Within r²SCAN, ordered MgSn0.5Si0.5O3 (R3) is found to have a hole mass (harmonic mean over directions) of 2.056 m_e.
Within PBE+D3(BJ), ordered In0.25Ga0.75Te0.25Se0.75 (P3m1) (under biaxial strain of -0.8% in the (0001) plane) is found to have a hole mass (harmonic mean over directions) of 0.172 m_e.
Ca2FP (P-3m1) was studied in PBE+D3(BJ), where its hole mass (harmonic mean over directions) equals 0.448 m_e.
w-AlN (-2.4% uniaxial strain parallel to [11-20]) was studied in GGA-PBE, where its hole mass (harmonic mean over directions) equals 0.747 m_e.
B4N3P (R-3m) was studied in GFN1-xTB (tight binding) (remark: doubtful), where its hole mass (harmonic mean over directions) equals 4.783 m_e.
Within GGA-PBE, CsLaO6Zr2 (Amm2) is found to have a hole mass (harmonic mean over directions) of 1.443 m_e.
ordered Ga0.25Al0.75N (P3m1) was studied in revPBE, where its hole mass (harmonic mean over directions) equals 0.707 m_e.
Al3O6Sc (P-3m1) was studied in r2SCAN+rVV10, where its hole mass (harmonic mean over directions) equals 0.838 m_e.
ordered ZnS0.6Se0.4 (R3m) (strained +4.5% in shear between [11-20] and [1-100]) was studied in LDA, where its hole mass (harmonic mean over directions) equals 0.350 m_e.
Within GGA-PBE, MgCdZn2O4 (Pm) (+3% biaxial strain in the (100) plane, other dimensions held) (remark: doubtful) is found to have a hole mass (harmonic mean over directions) of 0.450 m_e.
ordered Sn0.5Si0.5O2 (I4_1md) was studied in GGA-PBE, where its hole mass (harmonic mean over directions) equals 1.426 m_e.
Within LDA, ordered W0.5Mo0.5S1.5Se0.5 (P3m1) is found to have a hole mass (harmonic mean over directions) of 0.739 m_e.
SnGe7Se8 (Cm) (+2.4% biaxial strain in the (001) plane, other dimensions held) was studied in rVV10, where its hole mass (harmonic mean over directions) equals 0.561 m_e, its energy relative to the unstrained cell equals 7.535 meV/atom and its mean in-plane stress, positive in tension equals 1.846 GPa.
Within GGA-PBEsol, BiLi2NbO6 (R3) (under biaxial strain of -0.5% in the (0001) plane) is found to have a hole mass (harmonic mean over directions) of 2.280 m_e, an energy relative to the unstrained cell of 0.592 meV/atom and a mean in-plane stress, positive in tension of -1.213 GPa.
Rh2O3(II)-type Ga2O3 (under biaxial strain of +2.4% in the (001) plane) was studied in GGA-PBEsol (remark: doubtful), where its hole mass (harmonic mean over directions) equals 1.407 m_e.
Within GFN1-xTB (tight binding), ordered MoS0.5Se1.5 (P-6m2) (under biaxial strain of -0.75% in the (0001) plane) (remark: doubtful: it relaxed to a cell whose proportions differ from the given one's by over 8%) is found to have a hole mass (harmonic mean over directions) of 1.524 m_e, an energy relative to the unstrained cell of 1.128 meV/atom and a mean in-plane stress, positive in tension of -1.239 GPa.
ScInAl2N4 (P3m1) (-0.75% biaxial strain in the (11-20) plane) was studied in GGA-PBE, where its hole mass (harmonic mean over directions) equals 0.740 m_e, its energy relative to the unstrained cell equals 1.332 meV/atom and its mean in-plane stress, positive in tension equals -2.073 GPa.
InNb2O8Sc (P2) (strained +1.5% in shear between [001] and [010]) was studied in GGA-PBEsol (remark: doubtful), where its hole mass (harmonic mean over directions) equals 2.453 m_e.
Within GGA-PBEsol, ClHLi2O (Pnma) (remark: doubtful) is found to have a hole mass (harmonic mean over directions) of 3.980 m_e.
Within PBE+D3(BJ), Cd2HgMg2Te6Zn (C2) is found to have a hole mass (harmonic mean over directions) of 0.174 m_e.
Within GGA-PBEsol, BaO6PbZr2 (Pmm2) (remark: doubtful) is found to have a hole mass (harmonic mean over directions) of 1.675 m_e.
Within MS2, Bi2Te3 (R-3m) (under biaxial strain of -0.75% in the (0001) plane) is found to have a hole mass (harmonic mean over directions) of 0.056 m_e. Experiment gives unstrained Bi2Te3 (R-3m) a hole mass of 0.21 m_e (300 K).
Within GGA-PBEsol, alpha-GeTe (R3m) (under biaxial strain of +0.8% in the (11-20) plane) is found to have a hole mass (harmonic mean over directions) of 0.135 m_e, an energy relative to the unstrained cell of 0.998 meV/atom and a mean in-plane stress, positive in tension of 0.747 GPa. As measured, GeTe (R3m) has a hole mass of 0.3 m_e (2e+20 carriers per cm³, density-of-states).
Within AM05, galena (PbS) (Fm-3m) (at 2 GPa) is found to have a hole mass (harmonic mean over directions) of 0.106 m_e. When PbS (Fm-3m) at ambient pressure is measured, the hole mass is 0.1 m_e (approximate).
Within PBE+rVV10L, AlCuO6Ti2 (R3) (remark: doubtful) is found to have a hole mass (harmonic mean over directions) of 4.828 m_e.
Cl4InNa (R-3m) was studied in PBEsol+D3(BJ) (remark: doubtful), where its hole mass (harmonic mean over directions) equals 1.636 m_e.
zinc-blende CHf (F-43m) (+3% uniaxial strain parallel to [001]) was studied in GLLB-SC (remark: doubtful), where its hole mass (harmonic mean over directions) equals 0.885 m_e.
Within GGA-PBEsol, Cd4S5Sr (R-3m) (P = 3 GPa) (remark: doubtful) is found to have a hole mass (harmonic mean over directions) of 0.487 m_e.
Mg4SnGeSi2N8 (P1) (+2% uniaxial strain along [001]) was studied in r²SCAN, where its hole mass (harmonic mean over directions) equals 1.731 m_e.
Mg4O8SnZr (P2/m) (under biaxial strain of +1.5% in the (001) plane) was studied in GGA-PBEsol (remark: doubtful), where its hole mass (harmonic mean over directions) equals 1.251 m_e.
Within AM05, GaHgSeTe (C2) is found to have a hole mass (harmonic mean over directions) of 0.599 m_e.
Within GGA-PBE, HfSnS4 (P3m1) (-1% biaxial strain in the (0001) plane) (remark: doubtful) is found to have a hole mass (harmonic mean over directions) of 0.402 m_e.